DFT results

compound, case, method, remark, isotropic ¹⁷O hyperfine coupling [MHz], principal ¹⁷O hyperfine value (smallest in size) [MHz], principal ¹⁷O hyperfine value (middle in size) [MHz], principal ¹⁷O hyperfine value (largest in size) [MHz]
am-InGaZnO4, "O atom (neighbours Ga at 1.86 Å (which has 3 O), In at 2.18 Å (5 O), In at 2.19 Å (5 O); 3.08 Å from the defect) at an O vacancy (charge +1; the missing O was bonded to 1 In, 1 Ga and 1 Zn; nearest metals Ga at 1.7 Å, Zn at 2.1 Å, In at 2.4 Å, Zn at 3.0 Å and Ga at 3.5 Å)", r2SCAN, not checked against measurements; a learned potential made the glass; this form is never the stable one in HSE06, -55.8, -44.6, -44.8, -77.9